Task: estimate the r2SCAN meta-GGA result for BeCsAs (#12).
Answer: min. NN distance for Be 2.222 Å